Calculated properties

With PBEsol+DMFT, we obtain for VCrCl4I2 (space group C2/m, No. 12) (remark: not the ground state) a largest screened d-shell local moment in the paramagnetic phase of 3.046 μB and a max. d-shell μ_inst of 3.232 μB.
Calculations on MnRuCoSi (space group F-43m, No. 216) with PBEsol+DMFT yield a largest screened d-shell local moment in the paramagnetic phase of 3.297 μB and a max. d-shell μ_inst of 3.506 μB.
Calculations on Ti4NiAl7(001) surface (space group Immm, No. 71) (slab thickness = 6.0 Å) with PBEsol+DMFT yield a largest screened d-shell local moment in the paramagnetic phase of 0.495 μB, a max. d-shell μ_inst of 1.728 μB and a quasi-particle mass in units of the bare band mass of 1.382.
With PBEsol+DMFT, we obtain for wolframite-type InVO4 (space group P2/c) a largest screened d-shell local moment in the paramagnetic phase of 0.061 μB and a max. d-shell μ_inst of 1.454 μB.
Calculations on cadmium on the manganese site in MnFe7 (space group I4/mmm, No. 139) (1 of 4 replaced) with PBEsol+DMFT yield a largest screened d-shell local moment in the paramagnetic phase of 3.100 μB and a max. d-shell μ_inst of 3.391 μB.
Calculations on zinc on the manganese site in MgMnPt2 (space group P4/mmm, No. 123) (1 of 8 replaced) with PBEsol+DMFT (remark: not the ground state) yield a largest screened d-shell local moment in the paramagnetic phase of 3.923 μB and a max. d-shell μ_inst of 4.020 μB.
With PBEsol+DMFT, we obtain for MnPd2Ga (space group P4/mmm) a largest screened d-shell local moment in the paramagnetic phase of 3.867 μB and a max. d-shell μ_inst of 3.959 μB.
Calculations on ScCoTiSi2 (space group C2/m, No. 12) with PBEsol+DMFT yield a largest screened d-shell local moment in the paramagnetic phase of 0.159 μB and a max. d-shell μ_inst of 1.642 μB.
With PBEsol+DMFT, we obtain for Hf2Fe2Zn (space group P4/mbm, No. 127) a largest screened d-shell local moment in the paramagnetic phase of 0.555 μB and a max. d-shell μ_inst of 1.836 μB.
With PBEsol+DMFT, we obtain for Sr4Hf2Ti2O11 (space group Pm, No. 6) a largest screened d-shell local moment in the paramagnetic phase of 0.095 μB, a max. d-shell μ_inst of 1.208 μB and a quasi-particle mass in units of the bare band mass of 1.033.
Calculations on Hf5Mn4Ga (space group P4/mmm, No. 123) with PBEsol+DMFT yield a largest screened d-shell local moment in the paramagnetic phase of 1.425 μB, a max. d-shell μ_inst of 2.382 μB and a quasi-particle mass in units of the bare band mass of 1.989.
Calculations on BaCu3O4 (space group Cmmm, No. 65) with PBEsol+DMFT yield a largest screened d-shell local moment in the paramagnetic phase of 0.462 μB and a max. d-shell μ_inst of 0.909 μB.
Calculations on Zr5MoRh4 (space group P4/mmm) with PBEsol+DMFT yield a largest screened d-shell local moment in the paramagnetic phase of 0.138 μB, a max. d-shell μ_inst of 1.739 μB and a quasi-particle mass in units of the bare band mass of 1.071.
Calculations on CaCo2Si2N (space group I4/mmm, No. 139) with PBEsol+DMFT yield a largest screened d-shell local moment in the paramagnetic phase of 0.134 μB, a max. d-shell μ_inst of 1.339 μB and a quasi-particle mass in units of the bare band mass of 1.272.
With PBEsol+DMFT, we obtain for Ni substituting for Co (site 1 of 2) in Co3C2Se2O10 (space group C2/m) (1 in 6) a largest screened d-shell local moment in the paramagnetic phase of 2.885 μB and a max. d-shell μ_inst of 2.906 μB.
With PBEsol+DMFT, we obtain for Ta3NbGa2 (space group Amm2, No. 38) a largest screened d-shell local moment in the paramagnetic phase of 0.130 μB, a max. d-shell μ_inst of 1.730 μB and a quasi-particle mass in units of the bare band mass of 1.033.
Calculations on LiCrSe2(10-10) surface (space group P-3m1, No. 164) (slab thickness = 9.5 Å) with PBEsol+DMFT yield a largest screened d-shell local moment in the paramagnetic phase of 3.249 μB and a max. d-shell μ_inst of 3.456 μB.
With PBEsol+DMFT, we obtain for a neutral manganese vacancy in TiMnGaC (space group P-6m2, No. 187) (supercell of 32 atoms) a largest screened d-shell local moment in the paramagnetic phase of 1.167 μB and a max. d-shell μ_inst of 2.256 μB.
Calculations on chromium on the vanadium site in WVS4 (space group P-3m1, No. 164) (1 of 6 replaced) with PBEsol+DMFT yield a largest screened d-shell local moment in the paramagnetic phase of 1.262 μB and a max. d-shell μ_inst of 2.244 μB.
Calculations on Co2AlGe (space group Fm-3m, No. 225) with PBEsol+DMFT yield a largest screened d-shell local moment in the paramagnetic phase of 0.333 μB and a max. d-shell μ_inst of 1.340 μB.
Calculations on phosphorus on the tantalum site in Mn2Ta2O7 (space group C2/m, No. 12) (1 of 6 replaced) with PBEsol+DMFT (remark: not the ground state) yield a largest screened d-shell local moment in the paramagnetic phase of 4.866 μB and a max. d-shell μ_inst of 4.880 μB.
Calculations on the (110) surface of MnFe2Ge (space group Fm-3m) (6.0 Å film) with PBEsol+DMFT yield a largest screened d-shell local moment in the paramagnetic phase of 3.158 μB and a max. d-shell μ_inst of 3.403 μB.
Calculations on Li substituting for V in Ni3V2O8 (space group Cmce) (1 in 4) with PBEsol+DMFT yield a largest screened d-shell local moment in the paramagnetic phase of 1.777 μB and a max. d-shell μ_inst of 1.845 μB.
With PBEsol+DMFT, we obtain for the (11-20) surface of CoAgAl2 (space group P-3m1) (8.5 Å film) a largest screened d-shell local moment in the paramagnetic phase of 0.772 μB, a max. d-shell μ_inst of 1.456 μB and a quasi-particle mass in units of the bare band mass of 1.986.